Calculated properties

Task: estimate the SevenNet-l3i5 (machine-learned potential) result for monoclinic CdMnSeTe in Cm (ε_biax = -1% in the (001) plane).
Answer: E(ε) − E(0) 1.147 meV atom⁻¹ and half-trace of the in-plane stress tensor (compression negative) -0.593 GPa

Q: What does MACE-MPA-0 (machine-learned potential) give for monoclinic Ag2Ni3Sn2 in C2/m ((001) biaxial strain, ε∥ = -3.6%, ε⊥ = 0)?
A: The E(ε) − E(0) is 25.42 meV atom⁻¹ and the half-trace of the in-plane stress tensor (compression negative) is -7.101 GPa.

Task: estimate the rigid-ion Morse (force field) result for tetragonal BaTiO3 in P4mm (+3% biaxial strain in the (100) plane, other dimensions held) (remark: doubtful).
Answer: E(ε) − E(0) 23.25 meV atom⁻¹ and half-trace of the in-plane stress tensor (compression negative) 8.926 GPa

Q: What does PET-OMat-S (machine-learned potential) give for Ta3Ga2 in P4/mbm (+2% biaxial strain in the (110) plane)?
A: The E(ε) − E(0) is 12.89 meV atom⁻¹ and the half-trace of the in-plane stress tensor (compression negative) is 5.847 GPa.

Q: What does SevenNet-0+D3(BJ) (machine-learned potential) give for 2H-ZnS (-3% strain along [11-20], no Poisson relaxation)?
A: The E(ε) − E(0) is 6.625 meV atom⁻¹ and the σ_uniaxial (tensile > 0) is -3.676 GPa.

Q: What does GFN1-xTB (tight binding) give for rhombohedral NbRu3O8 in R-3 (ε_[1-100] = -3.6%, uniaxial)?
A: The E(ε) − E(0) is 4.956 meV atom⁻¹ and the σ_uniaxial (tensile > 0) is -5.335 GPa.

Q: What does Stillinger-Weber (force field) give for an atomically thin sheet of ordered WS1.5Se0.5 (in-plane εxx = εyy = +4%)?
A: The E(ε) − E(0) is 40.68 meV atom⁻¹ and the average in-plane stress (tensile positive) is 5.133 N/m.

Task: estimate the PET-MAD-S 1.6 (machine-learned potential) result for orthorhombic NbW2Mo2 in Fmmm (ε_[100] = +1%, uniaxial).
Answer: E(ε) − E(0) 1.221 meV atom⁻¹ and σ_uniaxial (tensile > 0) 2.398 GPa

Task: estimate the rev-vdW-DF2 result for monoclinic H3TeCCl3 in P21/c (+2% strain along [010], no Poisson relaxation).
Answer: E(ε) − E(0) 0.043 meV atom⁻¹ and σ_uniaxial (tensile > 0) 0.262 GPa

Q: What does WC give for monoclinic ordered W0.5Mo0.5O3 in P21 ([100], [010] shear strain component = +1.12%)?
A: The E(ε) − E(0) is 0.277 meV atom⁻¹ and the shear stress is 0.625 GPa.

Task: estimate the PBEsol result for CuPt-ordered InGaAs2 in R3m (-1% biaxial strain in the (0001) plane).
Answer: E(ε) − E(0) 2.369 meV atom⁻¹ and half-trace of the in-plane stress tensor (compression negative) -1.368 GPa

Q: What does MACE-MPA-0+D3(BJ) (machine-learned potential) give for orthorhombic NaY2CuS4 in Cmcm (+1.5% strain along [001], no Poisson relaxation)?
A: The E(ε) − E(0) is 1.546 meV atom⁻¹ and the σ_uniaxial (tensile > 0) is 1.561 GPa.